DFT results

Crystal  Symmetry  Theory  Theoretical E$_{g}$ [eV]
V$_{2}$SnS$_{4}$Se$_{2}$  P3m1  HSE06  0.00